First-principles data

PBEsol ΔSCF on r²SCAN+rVV10 geometries gives an O atom (in C8H24N4O3Ta; bonded to C, O and Ta) of the adsorbed product of the step O-Ta(NMe2)4* + O3 → O-Ta(NMe2)3(NMeCH2-OOOH)* (earlier: Ta(NMe2)5 binds at O-H and loses NMe2 as HNMe2) on low-cristobalite SiO2 (101) facet terminated by single silanols at 4.9/nm² (0.61 nm⁻² coverage) (remark: its lab check passed, but had no case like this; the product may have lower forms; less sure, as electrons probably drifted into a level that the hole pulls down) a core-level O 1s binding energy (from the vacuum level of the adsorbate-free surface, calibrated to one measured line) of 538.77 eV and a core-level O 1s binding-energy shift (relative to the substrate's own line) of 0.83 eV.

DD-PBE0 on HSE06 geometries gives a Pt-on-Al substitution (Pt_Al) in wurtzite aluminium nitride (P63mc, no. 186) (charge 0, spin 3/2, about C3v symmetry, nucleus: Al with 4 N at 1.88 to 1.89 Å, 3.14 Å from the atom with the most spin, mean of 3 alike) (remark: the isotropic part lacks core polarization) an isotropic ²⁷Al hyperfine coupling a of 0.12 MHz and an axial ²⁷Al hyperfine coupling b (A∥ = a + 2b) of 0.48 MHz.

r²SCAN with half a core hole predicts that an O atom (neighbours Zn at 2.00 Å (which has 4 O), Zn at 2.08 Å (6 O), In at 2.11 Å (5 O), In at 2.16 Å (5 O); 2.46 Å from the defect) at an O vacancy (charge +2; the missing O was bonded to 2 In and 1 Zn; nearest metals In at 2.3 Å, Zn at 2.6 Å, Zn at 2.8 Å, In at 2.9 Å and Zn at 3.2 Å) in a-In–Ga–Zn–O with cation ratio In:Ga:Zn = 2:1:2 (broadening of 1 eV, energy axis shifted so the ZnO peak matches experiment) (remark: such values missed their lab check; a learned potential made the glass) has an onset of the O K-edge absorption (where the cross-section reaches 0.25 Mb) of 531.17 eV, a centroid of the O K-edge absorption (over 528 to 548 eV) of 538.57 eV, a peak energy of the O K-edge absorption (1st of 2 peaks) of 535.8 eV and a peak energy of the O K-edge absorption (2nd of 2 peaks) of 539.4 eV.

r²SCAN-D4//ωB97X-D3(BJ) gives the gas-phase ion-pair formation e⁻ + ScCl2(OtBu) → ScCl2⁻ + OtBu⁺ (rearranged) + e⁻ (remark: not checked against measurements) a thermochemical threshold energy at 0 K of 9.61 eV.